Within DFT-r2SCAN, PaN (Fm-3m) is found to have a volume of 15.1 Å³ per atom.